Mg3HgSe4 [R-3m]
functional: HSEsol
theoretical band gap: 0.85 eV